[r²SCAN] a-GaZnO (Ga:Zn = 1:1), O atom (bonded to 2 Ga and 1 Zn; 3.44 Å from the defect) at interstitial H (charge +1; as a hydroxyl; nearest metals Ga at 2.4 Å, Ga at 2.4 Å, Ga at 2.9 Å, Ga at 3.1 Å and Ga at 3.7 Å) (remark: such values missed their lab check; a learned potential made the glass): ¹⁷O NMR quadrupolar coupling parameter C_Q = 5.33 MHz, EFG tensor asymmetry = 0.48
[HSE06] α-Si3N4 [P31c], Sr on Si's site, on the 6c site with 4 N neighbours at a mean 1.74 Å (remark: a charge may not be stable; the host's gap may be too narrow): (-/0) acceptor level above the valence band = 2.73 eV, (-/0) acceptor level below the conduction band = 3.41 eV, (2-/-) double acceptor level above the valence band = 2.76 eV, (2-/-) double acceptor level below the conduction band = 3.38 eV
[harmonic transition-state theory on rev-vdW-DF2] surface reaction CH2(ads) + O(ads) → CH(ads) + OH(ads) on Mo(111) (remark: this method missed its lab check on barriers): log10 of the forward reaction rate per site in s⁻¹ at unit coverages and 200 °C = 6.7, log10 of the forward reaction rate per site in s⁻¹ at unit coverages and 300 °C = 7.7, log10 of the forward reaction rate per site in s⁻¹ at unit coverages and 400 °C = 8.4, base-10 logarithm of the per-site reverse rate constant in s⁻¹ at 300 °C and unit coverages = 8.7
[ωB97M-V//ωB97X-D3(BJ)] gaseous MeNHNH2, name: methylhydrazine: proportion of N 2p character in the vertically ionised molecular orbital = 76 %, proportion of H 1s character in the vertically ionised molecular orbital = 16 %, proportion of N 2s character in the vertically ionised molecular orbital = 5 %, r.m.s. radius of the orbital that loses an electron on vertical ionisation = 1.4 Å
[HSE06 ΔSCF on r2SCAN+rVV10 geometries] dried non-crystalline SiO2 with strained, surface-exposed Si and free OH at an areal density of 1.4 nm⁻², O atom (bonded to H and C, and to Si of the surface) of intact adsorbed iPrOH, surface coverage 0.69 nm⁻² (remark: not checked against measurements; one small patch, and a learned potential made the glass; the surface is metastable, as it has a lower form; at best metastable, as a reacted form is lower): core-level O 1s binding-energy shift (relative to O bonded to H and C in gaseous iPrOH) = 2.58 eV
[transition-state theory on rev-vdW-DF2//r2SCAN+rVV10] bare Ru(0001), reaction C3H7O* → C3H6O + H* at a full inhibitor layer of isopropanol (bound by iPrOH → C3H7O* + ½ H2; 3.8 per nm²), 1.57 nm² cell (remark: r2SCAN+rVV10 missed its lab check on layers' densities and losses; a higher saddle may lie on the way): Arrhenius Ea of the forward reaction at 250 °C = 0.73 eV, base-10 logarithm of the forward rate constant in s⁻¹ at 250 °C = 6.3, log10 of the rate constant of the reverse reaction in s⁻¹ at 250 °C = 5.5
[LAK ΔSCF on r2SCAN geometries] In2O3 in the amorphous state, O atom (of a hydroxyl; neighbours In at 2.22 Å (which has 4 O), In at 2.28 Å (5 O), In at 2.47 Å (6 O); H at 0.980 Å; 0.98 Å from the defect) at an O vacancy holding two H (charge +2; as one H on metal and a hydroxyl; the missing O was bonded to 4 In; nearest metals In at 2.0 Å, In at 2.1 Å, In at 2.7 Å, In at 2.8 Å and In at 3.8 Å) (remark: a learned potential made the glass; without the cell's charged background, about 0.2 eV higher per unit of positive charge): O 1s core-level binding energy shift relative to the O average in the defect-free film = 1.93 eV
[LDA] Hf-doped wurtzite Al0.75Sc0.25N with Hf on 6.25% of cation sites and charge-compensating vacancies on 2.08% of cation sites, (0001) growth plane, +1% biaxial strain, disorder represented by a single quasi-random Al32Sc12Hf3N48 supercell (remark: not checked against measurements): ε⊥^S (static, E ⊥ c) = 9.96, static dielectric constant parallel to c at constant strain, ε∥^S = 16.85